{"formula": "trigonal Pt2Ni2Cu2Al9", "sg": "P3m1", "case": "neutral interstitial Ni, cell size N_atoms = 45", "xc": "HSE12s", "N(E) within ~0.4 eV of EF [states/eV per atom]": 0.171}
{"formula": "BSe", "sg": "R-3m", "xc": "rev-vdW-DF2", "threshold energy for strong absorption (10 per micrometer) [eV]": 3.250, "power reflection coefficient at 589 nm [%]": 26.15, "n at 589 nm": 3.093, "optical constant k at λ = 589 nm": 0.000, "n at 193 nm": 2.379, "optical constant k at λ = 193 nm": 2.836}
{"formula": "monoclinic Hf4Zn5GaAl6", "sg": "Cm", "case": "short dopant–dopant distance", "xc": "PET-OMAD-S (machine-learned potential)", "binding energy Eb of the defect pair (negative for attraction) [eV]": 0.114}
{"formula": "Y8PtGe3Te4", "sg": "R-3m", "case": "neutral Ge vacancy, 32-atom cell", "xc": "optB88-vdW", "N(E) within ~0.4 eV of EF [states/eV per atom]": 0.524}
{"formula": "Cu3SbSe4", "sg": "I-42m", "case": "V substituting for Sb, 1 in 4", "xc": "DFT-LDA", "N(E) within ~0.4 eV of EF [states/eV per atom]": 0.427}
{"formula": "FeZn2Al6", "sg": "P-62m", "case": "neutral Zn-on-Al antisite (13-fold site), 27-atom cell", "xc": "DFT (PBEsol)", "N(E) within ~0.4 eV of EF [states/eV per atom]": 0.446}
{"formula": "orthorhombic TaRhP", "sg": "Pnma", "case": "(010) face, 7.5 Å thick film", "xc": "HSE06 hybrid DFT", "remark": "doubtful: it includes the strain energy of another functional's geometry", "surface formation energy [J/m^2]": 2.3}
{"formula": "monoclinic Ni3GeSi2", "sg": "P21/m", "xc": "r2SCAN+rVV10", "calculated bandgap energy [eV]": 0.0}
{"formula": "VW2Cr3", "sg": "P4/mmm", "case": "(110) surface, 6.3 Å film", "xc": "HSE06 hybrid DFT", "remark": "doubtful: it includes the strain energy of another functional's geometry", "surface formation energy [J/m^2]": 3.8}
{"formula": "monoclinic Ca2Ag3In2", "sg": "C2/m", "case": "(100) face, 10.2 Å thick film", "xc": "rMS-RPBEl", "N(E) within ~0.2 eV of EF [states/eV per atom]": 0.590}
{"formula": "orthorhombic FePtPd2Ni12", "sg": "Pmm2", "case": "neutral Pt on the Ni site (site 4 of 8), cell size N_atoms = 32", "xc": "r2SCAN meta-GGA", "remark": "doubtful", "total spin magnetic moment of the cell [μ_B]": 25.87}
{"formula": "Pt3Si", "sg": "C2/m", "case": "Au substituting for Si, 1 in 8", "xc": "SevenNet-l3i5 (machine-learned potential)", "energy of substitution [eV]": 2.7}
{"formula": "BaY3Ru", "case": "film with its surfaces parallel to the (001) planes, around 13 Å in thickness, indices relative to the ordered structure's axes, outermost Ba exchanged for Sr", "xc": "DFT (PBEsol)", "N(E) within ~0.2 eV of EF [states/eV per atom]": 0.954, "spin polarization P close to the Fermi level [%]": 8.12, "maximum local spin moment [μ_B]": 0.058}
{"formula": "orthorhombic CuAlSTe", "sg": "I212121", "case": "Cl-on-S substitution, sublattice concentration 1/8", "xc": "r2SCAN meta-GGA", "length of lattice vector a [angstrom]": 5.777, "lattice constant b [angstrom]": 5.792, "unit-cell edge length c [angstrom]": 11.08, "average distance from the impurity site to the 4 nearest atoms [angstrom]": 2.845, "relative change in volume per atom [%]": 2.483}
{"formula": "tetragonal Ta8Pd", "sg": "I4/mmm", "xc": "PET-OMat-S (machine-learned potential)", "C44 [GPa]": 62.66, "Voigt-Reuss-Hill Poisson ratio ν_VRH": 0.373, "vL (polycrystal) [km/s]": 4.053, "S-wave velocity of the polycrystalline material [km/s]": 1.823, "Debye temperature from elastic wave velocities [K]": 234.0}
{"formula": "orthorhombic V3Cr", "sg": "Immm", "case": "(010) face, 6.2 Å thick film", "xc": "DFT (PBEsol)", "calculated bandgap energy [eV]": 0.0}